crystal, case, functional, remark, vertical charge transition level above the Si0.75Ge0.25 VBM (charge -2 → -1) [eV], lattice relaxation energy following the vertical -2 → -1 transition [eV], ΔQ (-1/-2) [amu^½ Å]
Pt on Si's site near the interface of pseudomorphic Si0.75Ge0.25 on Si(001), "2.1 Å deep in Si0.75Ge0.25, measured from interface 1, 4-fold coordinated by Si", hybrid DFT (HSE06), one site in one model; one charge is only metastable, 0.82, 0.14, 2.4